DFT results

According to PBEsol, an antimony atom occupying a phosphorus lattice site (SbP) in zinc-blende aluminium phosphide (F4̄3m, No. 216) (uncharged) has a shortest Sb–Al distance around Sb (×4) of 2.57 angstrom and a stretching force constant between antimony and each of its 4 nearest aluminum atoms of 7.0 eV/Å².